First-principles data

Within PET-OMat-S (machine-learned potential), Mn₂ScLuO₆ [P3̄m1, #164] is found to have a K_0 of 168 GPa. SiSn [P3m1] was studied in PET-MAD-S 1.6 (machine-learned potential), where its K_0 equals 58 GPa. Within MACE-MPA-0 (machine-learned potential), SnPbSc₂O₆ [R3, #146] is found to have a K_0 of 138 GPa. Experimentally, Si (Fd-3m) has a bulk modulus of 99 GPa (experimental reference value). Within GGA-PBE, c-silicon is found to have a K_0 of 88 GPa. Ga5P4As [R3m] was studied in MACE-MPA-0+D3(BJ) (machine-learned potential), where its K_0 equals 83 GPa. Experimentally, unstrained TaN (phase not stated) has a bulk modulus of 288 GPa. TaN (tantalum mononitride) [P6̄m2, #187] (on the lattice of VN) was studied in GGA-PBE, where its K_0 equals 849 GPa. In the lab, HfN (Fm-3m) shows a bulk modulus of 306 GPa (rock salt). Within MS2, δ-hafnium mononitride is found to have a K_0 of 295 GPa. NaSbTe₂ [P4/mmm, #123] was studied in GGA-PBE, where its K_0 equals 37 GPa. AlScS₂Se [P2/m, #10] was studied in PET-OMat-S (machine-learned potential), where its K_0 equals 54 GPa. B20 rhodium silicide was studied in PET-OMat-S (machine-learned potential), where its K_0 equals 212 GPa. Experimentally, YMg (Pm-3m) has a bulk modulus of 42 GPa (Voigt average from measured stiffnesses). CsCl-type YMg was studied in MACE-MPA-0 (machine-learned potential), where its K_0 equals 43 GPa. NiCoGe₄ [R3̄m, #166] was studied in SevenNet-l3i5 (machine-learned potential), where its K_0 equals 112 GPa.